Simulation summary

When the etch step (*Ge)(*Si)(*SiH)SiH + HCl(g) → (*Si)(*SiH)SiHCl + *GeH (HCl breaking the Si-Ge back bond; Ge in place of one of the site's Si neighbours) on mono-H-terminated Si(100)-(2×1) (one H bonded to each dimer atom) (1.18 nm² surface cell) is calculated with r²SCAN+rVV10, the zero-point correction to the activation barrier from the adsorbed state is -0.05 eV, the ΔZPE of the transition state relative to the separated reactants is -0.02 eV, the zero-point energy change upon adsorption prior to reaction is 0.03 eV and the zero-point energy correction to the reaction energy, from separated reactants to product is 0.06 eV.

When the reaction SiH2Cl* + H* → SiH2* + HCl(g) (elimination from an adsorbed fragment; the group's Cl leaves with the other site's H) at neighbouring atoms of two dimers in one row (Ge-SiH2Cl and Ge-H) on otherwise hydrogen-covered germanium (001)-(2×1) surface (2.56 nm² surface cell) is calculated with r²SCAN+rVV10, the ΔZPE of the activation barrier, relative to the path's initial state is -0.08 eV.

When the etch step (*N)2SiF2 + H2O(g) → (*N)SiF2(OH) + *NH (H2O breaking the Si-N back bond; once the site has reacted with 1 HF) on amorphous Si3N4 with 4.3 F and 4.3 NH per nm² (1.16 nm² cell, Si site starting with 1.58 and 1.58 Å bonds to F and 1.73 and 1.74 Å bonds to N) is calculated with r²SCAN+rVV10 (remark: one patch of a glass that a learned potential made; one site of one small amorphous model; the surface is metastable, as it has a lower form), the zero-point correction to the activation barrier from the adsorbed state is -0.08 eV, the ΔZPE of the transition state relative to the separated reactants is -0.01 eV and the zero-point energy change upon adsorption prior to reaction is 0.07 eV.

We ran r²SCAN+rVV10 on the ligand transfer O* + COCl2 → O-COCl* + Cl*, which hands Cl to a top Zn atom (originally bonded to 3 O) on pristine wurtzite ZnO(10-10) (1.34 nm² surface cell) and found that its zero-point correction to the activation barrier from the adsorbed state is -0.02 eV, its ΔZPE of the transition state relative to the separated reactants is 0.01 eV, its zero-point energy change upon adsorption prior to reaction is 0.03 eV and its zero-point energy correction to the reaction energy, from separated reactants to product is 0.05 eV.